K3LaBr6(11-20) surface (R-3, no. 148), 12.4 Å slab by SOGGA => ionization potential (IP) 6.07 eV
Tl2Cu2HfSe4 (C2/m), (010) surface, 3.8 Å film by HISS+SOC => ionization potential (IP) 6.12 eV